DFT results

Au2Si (space group Fm-3m, cubic) was studied in r²SCAN, where its E_form equals 0.05 eV atom⁻¹.
BaCdAs2O7 (space group P-1, triclinic) was studied in r²SCAN, where its zz component of the Ba electric-field-gradient tensor in its principal axis system equals 10.5 ×10²¹ V/m², its asymmetry parameter η of the Ba EFG tensor equals 0.95, its size of the Ba NMR quadrupolar coupling CQ equals 59.9 MHz, its frequency of the uppermost Ba NQR line equals 34.1 MHz, its zz component of the Cd electric-field-gradient tensor in its principal axis system equals 10.6 ×10²¹ V/m² and its asymmetry parameter η of the Cd EFG tensor equals 0.29.
C8H6Br2I3S6 (space group Cmcm, orthorhombic) was studied in r2SCAN+rVV10, where its computed energy gap equals 0.00 eV.
Within r2SCAN+rVV10, CaPaUS6 (space group P-31c, trigonal) is found to have a size of the S NMR quadrupolar coupling CQ of 1.10 MHz and a frequency of the uppermost S NQR line of 0.598 MHz.